We ran RPBE//r2SCAN+rVV10 on the reaction H(g) → H(surface) on bare buckled-dimer Si(100), p(2×2) cell, following hydrogen adsorption to 13.5 × 10¹⁴ cm⁻² (1.18 nm² cell) (remark: r2SCAN+rVV10 missed its lab check on metals; a rebuilt layer, which a real surface needn't reach) and found that its mean reaction energy (from zero up to this coverage) is -2.69 eV.
When the reaction H2O(g) → O(surface) + H2(g) on clean Cu(111) surface after uptake of 27.3 O atoms/nm² (0.66 nm² cell) is calculated with rev-vdW-DF2//r2SCAN+rVV10 (remark: r2SCAN+rVV10 missed its lab check; a rebuilt layer, which a real surface needn't reach; its electronic state is in doubt), the mean reaction energy (from zero up to this coverage) is 1.08 eV.